Computed values

## gaseous AlClBr, name: bromochloroaluminium
ωB97M-V//ωB97X-D3(BJ) results
ionization energy (adiabatic): 7.61 eV

## gaseous hfac, name: the neutral radical of the hexafluoroacetylacetonato ligand
ωB97M-V//ωB97X-D3(BJ) results
remark: not checked against measurements; the ion is at best metastable
adiabatic ionisation potential (AIP) for forming the rearranged cation: 9.98 eV

## gaseous Cu(acac)2, name: bis(acetylacetonato)copper
PBE0-D3(BJ)//ωB97X-D3(BJ) results
remark: not checked against measurements; a ground state's spin is unsure
ionization energy (adiabatic): 7.75 eV

## gaseous HfCl3(OMe2), name: trichloro(dimethyl ether)hafnium
ωB97M-V//ωB97X-D3(BJ) results
remark: not checked against measurements
ionization energy (adiabatic): 5.58 eV

## gaseous SbCl3(PH3), name: trichloro(phosphine)antimony
B2GP-PLYP-D3(BJ)//ωB97X-D3(BJ) results
remark: not checked against measurements; DFT may falsely share the charge between the ion's pieces
adiabatic ionisation potential (AIP) for forming the cation as weakly bound fragments: 8.93 eV

## gaseous Cu(NCMe), name: (acetonitrile)copper
ωB97M-V//ωB97X-D3(BJ) results
remark: not checked against measurements
ionization energy (adiabatic): 5.40 eV

## gaseous Rh(NMe2)3, name: tris(dimethylamido)rhodium
PBE0-D3(BJ)//ωB97X-D3(BJ) results
remark: not checked against measurements; a structure keeps a stray imaginary mode
ionization energy (adiabatic): 6.57 eV

## gaseous S3, name: trisulfur
PBE0-D3(BJ)//ωB97X-D3(BJ) results
remark: not checked against measurements
adiabatic ionisation potential (AIP) for forming the rearranged cation: 9.07 eV
electron affinity at the fixed neutral geometry: 2.36 eV
vertical detachment energy of the anion: 2.62 eV

## gaseous WCl2(NH2), name: amidodichlorotungsten
B2GP-PLYP-D3(BJ)//ωB97X-D3(BJ) results
remark: not checked against measurements; a ground state's spin is unsure
ionization energy (adiabatic): 7.58 eV
adiabatic electron affinity: 1.08 eV
vertical detachment energy of the anion: 1.11 eV

## gaseous GeBr2I2, name: dibromodiiodogermane
PBE0-D3(BJ)//ωB97X-D3(BJ) results
remark: not checked against measurements
ionization energy (adiabatic): 9.24 eV
adiabatic electron affinity: 2.59 eV

## gaseous IrCl2Br, name: bromodichloroiridium
ωB97M-V//ωB97X-D3(BJ) results
remark: not checked against measurements; a ground state's spin is unsure
ionization energy (adiabatic): 9.59 eV
adiabatic electron affinity: 3.54 eV
vertical detachment energy of the anion: 3.67 eV

## gaseous ScEtCl, name: chloro(ethyl)scandium
ωB97M-V//ωB97X-D3(BJ) results
remark: not checked against measurements
adiabatic ionisation potential (AIP) for forming the rearranged cation: 6.13 eV

## gaseous Mo(CO)4(NH3), name: amminetetracarbonylmolybdenum
ωB97M-V//ωB97X-D3(BJ) results
remark: not checked against measurements; far from the other functionals
ionization energy (adiabatic): 7.04 eV

## gaseous CrF5, name: chromium pentafluoride
B2GP-PLYP-D3(BJ)//ωB97X-D3(BJ) results
remark: not checked against measurements; a ground state's spin is unsure
adiabatic ionisation potential (AIP) for forming the cation as weakly bound fragments: 12.97 eV

## gaseous SiH3NSiH2
ωB97M-V//ωB97X-D3(BJ) results
remark: not checked against measurements
ionization energy (adiabatic): 8.82 eV

## gaseous MoO2Cl(NMe3), name: chlorodioxo(trimethylamine)molybdenum
ωB97M-V//ωB97X-D3(BJ) results
remark: not checked against measurements
ionization energy (adiabatic): 7.16 eV